- tetragonal MgAl2Se4 (I-42m), P_Se center, 1 of 20 replaced: r²SCAN+D4 cell spin magnetic moment 1 μ_B, maximum atom-resolved spin moment 0.462 μ_B
- Y2MnNiO6 (C2/m), neutral H interstitial, 40-atom cell: r²SCAN+rVV10 cell spin magnetic moment 21 μ_B, maximum atom-resolved spin moment 2.743 μ_B
- rhombohedral Cs4SSe (R-3m), Cl_S center, 1 of 4 replaced: PBEsol (remark: doubtful: the moment doesn't fit the electron count, so bands are partly filled on this k-mesh) cell spin magnetic moment 0.750 μ_B, maximum atom-resolved spin moment 0.013 μ_B
- trigonal Ga7AlN8 (P3m1), Mg_Ga center (site 2 of 7), with 14.3% magnesium: r2SCAN cell spin magnetic moment 0.903 μ_B, maximum atom-resolved spin moment 0.687 μ_B
- GaAl4P2As3 (Imm2), neutral Al vacancy (site 2 of 4), 30-atom cell: r2SCAN cell spin magnetic moment 2.965 μ_B, maximum atom-resolved spin moment 0.286 μ_B
- orthorhombic SrCa2WN4 (Pmn21), neutral v_Sr center, 32-atom host supercell: r2SCAN cell spin magnetic moment 2 μ_B, maximum atom-resolved spin moment 0.372 μ_B
- cubic Rb2CdNiF6 (Fm-3m), neutral Cu_i center, 30-atom host supercell: PBEsol+U (remark: not the ground state) cell spin magnetic moment 5.001 μ_B, maximum atom-resolved spin moment 1.759 μ_B
- K2PbSnAs2 (P3m1), neutral K vacancy (3-fold site), 24-atom cell: r2SCAN (remark: doubtful) cell spin magnetic moment 0.000 μ_B, maximum atom-resolved spin moment 0.000 μ_B
- triclinic In4P3Sb (P1), Pb_In center (site 1 of 8), 1 of 16 replaced: HISS (remark: doubtful) cell spin magnetic moment 0.500 μ_B, maximum atom-resolved spin moment 0.045 μ_B
- Ni3In (Pm-3m), Au substituting for Ni, 1 in 24: LDA (remark: doubtful: the smearing may have much effect on the result) cell spin magnetic moment 0.001 μ_B, maximum atom-resolved spin moment 0.000 μ_B
- trigonal CsAgZrF6 (P312), neutral H_i center, 27-atom host supercell: TASK cell spin magnetic moment 1 μ_B, maximum atom-resolved spin moment 0.269 μ_B
- Hf3TiS8 (R-3m), Nb substituting for Hf, 1 in 12: HSE06+D3(BJ) (remark: doubtful) cell spin magnetic moment 0.500 μ_B, maximum atom-resolved spin moment 0.135 μ_B
- α-GeSe (Pnma), Re substituting for Ge, 1 in 16: HSEsol cell spin magnetic moment 1 μ_B, maximum atom-resolved spin moment 1.025 μ_B
- monoclinic La2YScO6 (Pm), Sr_La center (site 2 of 2), 1 of 8 replaced: PBEsol cell spin magnetic moment 0.957 μ_B, maximum atom-resolved spin moment 0.089 μ_B
- inverse Heusler Fe2CoGe, Ru_Ge center, 1 of 8 replaced: r2SCAN (remark: doubtful) cell spin magnetic moment 50.07 μ_B
- tetragonal LiSrP (P4/nmm), neutral v_Sr center, 24-atom host supercell: vdW-DF-cx (remark: doubtful) cell spin magnetic moment 0.170 μ_B, maximum atom-resolved spin moment 0.021 μ_B